DFT results

Within r2SCAN+U, UCs2Cl6 (P-3m1) is found to have a rms displacement at 298 K (Cs, c) of 0.197 Å, a rms displacement at 298 K (Cs, perpendicular to c) of 0.184 Å, a rms displacement at 298 K (U, c) of 0.156 Å, a rms displacement at 298 K (U, perpendicular to c) of 0.131 Å, a rms displacement at 298 K (Cl, c) of 0.197 Å and a rms displacement at 298 K (Cl, perpendicular to c) of 0.190 Å.
Bi2Sr2O2S3 (C2/m) was studied in r2SCAN meta-GGA, where its rms displacement at 298 K (Sr, a) equals 0.097 Å, its rms displacement at 298 K (Sr, b) equals 0.097 Å, its rms displacement at 298 K (Sr, c) equals 0.113 Å, its rms displacement at 298 K (Bi, a) equals 0.105 Å, its rms displacement at 298 K (Bi, b) equals 0.097 Å and its rms displacement at 298 K (Bi, c) equals 0.095 Å.
Within r2SCAN meta-GGA, BeZn4S5 (I-4m2) is found to have a rms displacement at 298 K (Zn, c) of 0.097 Å, a rms displacement at 298 K (Zn, perpendicular to c) of 0.099 Å, a rms displacement at 298 K (Be, c) of 0.096 Å, a rms displacement at 298 K (Be, perpendicular to c) of 0.096 Å, a rms displacement at 298 K (S, c) of 0.084 Å and a rms displacement at 298 K (S, perpendicular to c) of 0.085 Å.
Within r2SCAN+rVV10, SrBa5S6 (C2/m) is found to have a rms displacement at 298 K (Ba, a) of 0.099 Å, a rms displacement at 298 K (Ba, b) of 0.099 Å, a rms displacement at 298 K (Ba, c) of 0.099 Å, a rms displacement at 298 K (Sr, a) of 0.101 Å, a rms displacement at 298 K (Sr, b) of 0.101 Å and a rms displacement at 298 K (Sr, c) of 0.101 Å.
Within r2SCAN meta-GGA, Ru2Ag3LiO6 (C2/m) is found to have a rms displacement at 298 K (Li, a) of 0.109 Å, a rms displacement at 298 K (Li, b) of 0.108 Å, a rms displacement at 298 K (Li, c) of 0.141 Å, a rms displacement at 298 K (Ag, a) of 0.100 Å, a rms displacement at 298 K (Ag, b) of 0.100 Å and a rms displacement at 298 K (Ag, c) of 0.075 Å.
BaP15 (P-1) was studied in r2SCAN+rVV10, where its rms displacement at 298 K (Ba, a) equals 0.120 Å, its rms displacement at 298 K (Ba, b) equals 0.126 Å, its rms displacement at 298 K (Ba, c) equals 0.117 Å, its rms displacement at 298 K (P, a) equals 0.125 Å, its rms displacement at 298 K (P, b) equals 0.118 Å and its rms displacement at 298 K (P, c) equals 0.127 Å.
Within r2SCAN meta-GGA, Dy3Ni13B2 (P6/mmm) is found to have a rms displacement at 298 K (Dy, c) of 0.079 Å, a rms displacement at 298 K (Dy, perpendicular to c) of 0.075 Å, a rms displacement at 298 K (Ni, c) of 0.068 Å, a rms displacement at 298 K (Ni, perpendicular to c) of 0.076 Å, a rms displacement at 298 K (B, c) of 0.069 Å and a rms displacement at 298 K (B, perpendicular to c) of 0.078 Å.
Cr2YSr3O8 (P1) was studied in r2SCAN+U, where its rms displacement at 298 K (Sr, a) equals 0.077 Å, its rms displacement at 298 K (Sr, b) equals 0.078 Å, its rms displacement at 298 K (Sr, c) equals 0.065 Å, its rms displacement at 298 K (Y, a) equals 0.074 Å, its rms displacement at 298 K (Y, b) equals 0.077 Å and its rms displacement at 298 K (Y, c) equals 0.065 Å.
Within r2SCAN meta-GGA, Al4CaO7 (C2/c) is found to have a rms displacement at 298 K (O, a) of 0.082 Å, a rms displacement at 298 K (O, b) of 0.084 Å and a rms displacement at 298 K (O, c) of 0.079 Å.
spinel Mn2MgO4 (I41/amd) was studied in r2SCAN+U, where its rms displacement at 298 K (Mg, c) equals 0.075 Å, its rms displacement at 298 K (Mg, perpendicular to c) equals 0.073 Å, its rms displacement at 298 K (Mn, c) equals 0.077 Å, its rms displacement at 298 K (Mn, perpendicular to c) equals 0.061 Å, its rms displacement at 298 K (O, c) equals 0.084 Å and its rms displacement at 298 K (O, perpendicular to c) equals 0.070 Å.
Within r2SCAN meta-GGA, VBiCa2O6 (Cmc21) is found to have a rms displacement at 298 K (Ca, a) of 0.095 Å, a rms displacement at 298 K (Ca, b) of 0.114 Å, a rms displacement at 298 K (Ca, c) of 0.088 Å, a rms displacement at 298 K (Bi, a) of 0.093 Å, a rms displacement at 298 K (Bi, b) of 0.079 Å and a rms displacement at 298 K (Bi, c) of 0.075 Å.
Within r2SCAN meta-GGA, Fe2HfSi2 (Pbcm) is found to have a rms displacement at 298 K (Si, a) of 0.065 Å, a rms displacement at 298 K (Si, b) of 0.064 Å and a rms displacement at 298 K (Si, c) of 0.070 Å.
HgMg2Te3 (Cc) was studied in r2SCAN+rVV10, where its rms displacement at 298 K (Mg, a) equals 0.150 Å, its rms displacement at 298 K (Mg, b) equals 0.150 Å, its rms displacement at 298 K (Mg, c) equals 0.154 Å, its rms displacement at 298 K (Hg, a) equals 0.186 Å, its rms displacement at 298 K (Hg, b) equals 0.186 Å and its rms displacement at 298 K (Hg, c) equals 0.190 Å.
Pb2Li6O7 (P-1) was studied in r2SCAN meta-GGA, where its rms displacement at 298 K (Li, a) equals 0.129 Å, its rms displacement at 298 K (Li, b) equals 0.137 Å, its rms displacement at 298 K (Li, c) equals 0.115 Å, its rms displacement at 298 K (Pb, a) equals 0.081 Å, its rms displacement at 298 K (Pb, b) equals 0.068 Å and its rms displacement at 298 K (Pb, c) equals 0.077 Å.
Within r2SCAN meta-GGA, GaAl7N8 (Cm) is found to have a rms displacement at 298 K (Ga, a) of 0.056 Å, a rms displacement at 298 K (Ga, b) of 0.055 Å, a rms displacement at 298 K (Ga, c) of 0.055 Å, a rms displacement at 298 K (Al, a) of 0.057 Å, a rms displacement at 298 K (Al, b) of 0.055 Å and a rms displacement at 298 K (Al, c) of 0.056 Å.
cementite-type Fe3B was studied in r2SCAN meta-GGA, where its rms displacement at 298 K (Fe, a) equals 0.062 Å, its rms displacement at 298 K (Fe, b) equals 0.064 Å, its rms displacement at 298 K (Fe, c) equals 0.065 Å, its rms displacement at 298 K (B, a) equals 0.068 Å, its rms displacement at 298 K (B, b) equals 0.074 Å and its rms displacement at 298 K (B, c) equals 0.077 Å.